DFT results

HSE06 run on (010)-oriented TaPt2Si3 surface [Pmc2_1, #26], film 9.3 angstroms in thickness finished: near-Fermi-level density of states (DOS, window half-width ≈ 0.2 eV) = 0.278 states/eV per atom
r²SCAN run on MoCo2 [Cmcm], (001) surface, 6.1 Å film finished: near-Fermi-level density of states (DOS, window half-width ≈ 0.2 eV) = 0.928 states/eV per atom, spin polarization ratio near the Fermi energy = -9.95 %, maximum spin magnetic moment on a single atom = 1.499 Bohr magnetons
r²SCAN run on NbRhNi2 [Pmmn], (001) surface, 4.6 Å film finished: near-Fermi-level density of states (DOS, window half-width ≈ 0.2 eV) = 0.742 states/eV per atom
r²SCAN run on SrMgAl4 [P6/mmm], (10-10) surface, 8.0 Å film (remark: doubtful) finished: near-Fermi-level density of states (DOS, window half-width ≈ 0.2 eV) = 0.463 states/eV per atom
vdW-DF-cx run on LaRu2P2 [I4/mmm] finished: near-Fermi-level density of states (DOS, window half-width ≈ 0.2 eV) = 0.492 states/eV per atom
HSE06 run on (10-10)-oriented IrNi5 surface [P-62m, #189], film 3.8 angstroms in thickness finished: near-Fermi-level density of states (DOS, window half-width ≈ 0.2 eV) = 0.300 states/eV per atom, spin polarization ratio near the Fermi energy = -8.24 %, maximum spin magnetic moment on a single atom = 1.139 Bohr magnetons
PBEsol run on CuAl4 [I4/mmm, #139] finished: near-Fermi-level density of states (DOS, window half-width ≈ 0.2 eV) = 0.350 states/eV per atom
HSEsol run on La3RuIn [P6_3/mmc, #194] finished: near-Fermi-level density of states (DOS, window half-width ≈ 0.2 eV) = 0.405 states/eV per atom
mBEEF run on TaSnS4 [C2/m, #12], atomically thin sheet, 3-layer finished: near-Fermi-level density of states (DOS, window half-width ≈ 0.2 eV) = 0.402 states/eV per atom
r²SCAN run on CaMgY2 [P4/mmm, #123] finished: near-Fermi-level density of states (DOS, window half-width ≈ 0.2 eV) = 1.026 states/eV per atom, ⟨v_F⟩ = 1.971 10⁵ m/s
PBEsol run on (100)-oriented LaFe2AlO6 surface [Imm2, #44], film 11.1 angstroms in thickness finished: near-Fermi-level density of states (DOS, window half-width ≈ 0.2 eV) = 0.463 states/eV per atom, spin polarization ratio near the Fermi energy = -48.54 %, maximum spin magnetic moment on a single atom = 2.999 Bohr magnetons
PBEsol run on NiAl2, thin (100)-oriented layer, slab thickness ca. 13 Å, Miller indices {111} in the underlying cubic lattice, Ga substitution at the outermost Al positions (remark: doubtful) finished: near-Fermi-level density of states (DOS, window half-width ≈ 0.2 eV) = 0.555 states/eV per atom
r²SCAN run on (110)-oriented Nb5Pd4Au surface [P4/mmm, #123], film 7.9 angstroms in thickness finished: near-Fermi-level density of states (DOS, window half-width ≈ 0.2 eV) = 0.941 states/eV per atom
r2SCAN+SOC run on (100)-oriented Ir3RhAl4 surface [I4/mmm, #139], film 8.4 angstroms in thickness finished: near-Fermi-level density of states (DOS, window half-width ≈ 0.2 eV) = 0.388 states/eV per atom
r²SCAN run on AgSb3 [R-3m, #166] finished: near-Fermi-level density of states (DOS, window half-width ≈ 0.2 eV) = 0.497 states/eV per atom, ⟨v_F⟩ = 10.05 10⁵ m/s
PBEsol run on Mo3Cr [P4/mmm, #123] (remark: doubtful) finished: near-Fermi-level density of states (DOS, window half-width ≈ 0.2 eV) = 0.609 states/eV per atom
GAM run on Ag3CuAl2 [P4mm], (110) surface, 10.7 Å film finished: near-Fermi-level density of states (DOS, window half-width ≈ 0.2 eV) = 0.310 states/eV per atom
optB88-vdW run on (110)-oriented MgTi2Nb surface [P4/mmm, #123], film 4.7 angstroms in thickness finished: near-Fermi-level density of states (DOS, window half-width ≈ 0.2 eV) = 1.456 states/eV per atom
r2SCAN+SOC run on (001)-oriented orthorhombic neptunium surface, film 5.9 angstroms in thickness finished: near-Fermi-level density of states (DOS, window half-width ≈ 0.2 eV) = 2.920 states/eV per atom
BEEF-vdW run on Co4PdNi [P-6m2], (11-20) surface, 5.1 Å film finished: near-Fermi-level density of states (DOS, window half-width ≈ 0.2 eV) = 1.116 states/eV per atom, maximum spin magnetic moment on a single atom = 1.921 Bohr magnetons
LDA run on LaCu2P2 [P4/nmm, #129] finished: near-Fermi-level density of states (DOS, window half-width ≈ 0.2 eV) = 0.192 states/eV per atom
r2SCAN+rVV10 run on (110)-oriented Ir3Ni7 surface [C2/m, #12], film 10.4 angstroms in thickness finished: near-Fermi-level density of states (DOS, window half-width ≈ 0.2 eV) = 1.767 states/eV per atom
HISS run on PtPd3Bi8 [R-3], (0001) surface, 3.9 Å film (remark: doubtful) finished: near-Fermi-level density of states (DOS, window half-width ≈ 0.2 eV) = 0.197 states/eV per atom
optPBE-vdW run on (110)-oriented Ba4Mg5Y surface [P4/mmm, #123], film 11.6 angstroms in thickness finished: near-Fermi-level density of states (DOS, window half-width ≈ 0.2 eV) = 1.183 states/eV per atom
r2SCAN+D3(BJ) run on (010)-oriented VMo2 surface [Cmcm, #63], film 13.0 angstroms in thickness (remark: doubtful: the k-mesh, or the interpolation on it, may be too coarse) finished: near-Fermi-level density of states (DOS, window half-width ≈ 0.2 eV) = 0.671 states/eV per atom
r²SCAN run on (111)-oriented L12 TaRh3 surface, film 11.1 angstroms in thickness finished: near-Fermi-level density of states (DOS, window half-width ≈ 0.2 eV) = 0.792 states/eV per atom
PBEsol run on (10-10)-oriented ZrIrAs surface [P-62m, #189], film 22.7 angstroms in thickness finished: near-Fermi-level density of states (DOS, window half-width ≈ 0.2 eV) = 0.558 states/eV per atom
PBEsol run on (001)-oriented Pd5Au2Zn2 surface [C2/m, #12], film 11.3 angstroms in thickness finished: near-Fermi-level density of states (DOS, window half-width ≈ 0.2 eV) = 0.620 states/eV per atom
PBEsol run on (110)-oriented VPtGa surface [I4mm, #107], film 7.8 angstroms in thickness finished: near-Fermi-level density of states (DOS, window half-width ≈ 0.2 eV) = 0.871 states/eV per atom
WC run on ScPtCu [I4mm], (100) surface, 8.4 Å film finished: near-Fermi-level density of states (DOS, window half-width ≈ 0.2 eV) = 0.472 states/eV per atom
PBEsol run on Nb5CrMn4 [P4/mmm] finished: near-Fermi-level density of states (DOS, window half-width ≈ 0.2 eV) = 0.612 states/eV per atom, spin polarization ratio near the Fermi energy = -7.83 %, isotropic shear modulus μ (Hill approximation) = 80.34 GPa, isotropic Young's modulus in the Voigt–Reuss–Hill (VRH) scheme = 216.2 GPa, elastic constant C11 = 424.3 GPa, elastic constant C12 = 141.8 GPa
LDA run on ScNbCo2 [P4/mmm, #123] finished: near-Fermi-level density of states (DOS, window half-width ≈ 0.2 eV) = 1.213 states/eV per atom, ⟨v_F⟩ = 2.813 10⁵ m/s, maximum spin magnetic moment on a single atom = 0.000 Bohr magnetons